Computed values

## Sn$_2$Pd$_4$YLa (R-3m, no. 166)
r2SCAN results
nearest-neighbour Pd–Sn distance: 2.78 Å
nearest-neighbour Y–Pd distance: 2.80 Å
nearest-neighbour La–Pd distance: 3.10 Å

## PdFeBr$_5$ (C2/c, no. 15)
r2SCAN+U+rVV10 results
ΔE$_{hull}$: 126 meV/atom
mass density: 4.34 g/cm³

## MgInGa (F-43m)
r2SCAN results
lightness (L*): 85
CIELAB a*: -8
colour coordinate b*: -6
metric chroma C*$_{ab}$: 10

## trirutile manganese antimonate
r2SCAN+U results
3d orbital population per Mn atom (occupied states): 5.1
DOS-weighted average of E − E$_{VBM}$ over occupied Mn 3d states: -2.25 eV
5s orbital population per Sb atom (occupied states): 0.7
DOS-weighted average of E − E$_{VBM}$ over occupied Sb 5s states: -10.02 eV
5p orbital population per Sb atom (occupied states): 1.1
DOS-weighted average of E − E$_{VBM}$ over occupied Sb 5p states: -6.55 eV

## La$_3$SiN (P4/mbm, no. 127)
r2SCAN+rVV10 results
Drude plasma frequency: 3.10 eV
rms Fermi velocity ⟨v_F²⟩^(1/2): 3.86 ×10⁵ m/s
product of resistivity and mean free path: 21.3 ×10⁻¹⁶ Ω m²
minimum plasma frequency: 2.91 eV
maximum plasma energy ħω_p: 3.44 eV
ρ$_{0λ}$ along the best axis: 17.1 ×10⁻¹⁶ Ω m²

## SrNaB$_5$O$_9$ (P2$_1$/c, no. 14)
r2SCAN results
atomic volume: 11 Å³ per atom

## SnCu$_2$Te$_4$ (I-42m, no. 121)
r2SCAN+rVV10 results
V$_{zz}$(Te): 33.6 ×10²¹ V/m²
asymmetry parameter of the electric field gradient at Te: 0.18

## Ni$_6$Y$_2$La (P6/mmm, no. 191)
r2SCAN results
atomic volume: 18 Å³ per atom